Computed values

monoclinic HfZr5C4 (C2/m) / DFT-r2SCAN / volume 16 Å³/atom
RhIr2 (P4/mmm) / DFT-r2SCAN / plasma frequency 9.20 eV / rms Fermi velocity 6.85 ×10⁵ m/s / resistivity times mean free path 4.18 ×10⁻¹⁶ Ω m² / lowest plasma frequency 8.50 eV / highest plasma frequency 9.54 eV / resistivity times mean free path along best axis 3.89 ×10⁻¹⁶ Ω m²
orthorhombic Ni3CuGe (Cmcm) / DFT-r2SCAN / electrons per atom (filled shells, Ni 3d) 8.9 / band centre from the Fermi level (filled shells, Ni 3d) -1.95 eV / electrons per atom (filled shells, Cu 3d) 9.7 / band centre from the Fermi level (filled shells, Cu 3d) -3.38 eV / electrons per atom (filled shells, Ge 4s) 1.5 / band centre from the Fermi level (filled shells, Ge 4s) -10.04 eV
hexagonal La2Si (P-62m) / DFT-r2SCAN / mean Bader basin volume (La) 27.4 Å³ / mean Bader basin volume (Si) 33.5 Å³